DFT results

We ran HSE06 on CuNaO2 (space group Fd-3m) and found that its theoretical electronic band gap is 1.80 eV.
When AlNiO2 (space group C222) is calculated with r2SCAN+U, the compression modulus is 110 GPa.
We ran r2SCAN+U on CuB2O4 (space group I-4) and found that its magnetic moment per atom is 0.00 μB/atom.
We ran r2SCAN on Ti2Rb4NH2OF15 (space group P1) and found that its theoretical electronic band gap is 2.96 eV.
We ran r2SCAN+U on CoLi5O4 (space group Aea2) and found that its magnetic moment per atom is 0.00 μB/atom.
We ran HSE06 with spin-orbit coupling on Sn2Cd (space group R-3m) and found that its bandgap calculated using HSE06 with SOC is 0.00 eV and its signed inversion gap at the HSE06 level (positive if normal, negative if inverted) is 0.08 eV.
When Ba4Ag3Au15 (space group R32) is calculated with r2SCAN, the formation energy is -0.51 eV/atom.
We ran r2SCAN+rVV10 on ordered Sn0.75Ge0.25Te (space group R3m) and found that its density is 6.36 g/cm^3, its energy relative to competing phases is 16 meV atom⁻¹ and its atomisation energy per atom is 3.27 eV/atom.
We ran r2SCAN on Li3C2I (space group Cm) and found that its theoretical minimum direct band gap is 3.92 eV.
When Nb3TiPS5 (space group P21) is calculated with r2SCAN, the magnetic moment per atom is 0.00 μB/atom.
We ran r2SCAN on Pd2CoTe2 (space group Ibam) and found that its shear modulus G is 40 GPa and its Young's modulus of elasticity is 107 GPa.
We ran r2SCAN on FeSmO3 (space group R3c) and found that its density is 7.25 g/cm^3 and its energy relative to competing phases is 38 meV atom⁻¹. In experiments on FeSmO3 (Pnma), the density is 7.239 g/cm³ (single crystal, X-ray density, X-ray diffraction).